DFT results

At the Boltzmann equation in r²SCAN level, Mg3Ga2S6 [R3] (temperature: 600) shows an average κ$_{L}$ at 600 K (BTE, r2SCAN) of 2.95 W/m-K, a smallest principal value of the lattice thermal conductivity tensor at 600 K from the Boltzmann transport equation with r²SCAN of 2.95 W/m-K, a ratio of maximum to minimum directional lattice thermal conductivity at 600 K from the Boltzmann transport equation with the r2SCAN functional of 1.00, an average phonon linewidth-to-frequency ratio at 600 K from the Boltzmann transport equation with r2SCAN of 3.20 % and a relative coherence contribution to the lattice thermal conductivity at 600 K (BTE, r2SCAN) of 8.53 %.
At the Boltzmann equation in r²SCAN+rVV10 level, CdAl$_{4}$As$_{4}$Se [R3m] (temperature: 600) shows an average κ$_{L}$ at 600 K (BTE, r2SCAN) of 6.62 W/m-K, a smallest principal value of the lattice thermal conductivity tensor at 600 K from the Boltzmann transport equation with r²SCAN of 2.30 W/m-K, a ratio of maximum to minimum directional lattice thermal conductivity at 600 K from the Boltzmann transport equation with the r2SCAN functional of 3.82, an average phonon linewidth-to-frequency ratio at 600 K from the Boltzmann transport equation with r2SCAN of 1.60 % and a relative coherence contribution to the lattice thermal conductivity at 600 K (BTE, r2SCAN) of 2.00 %.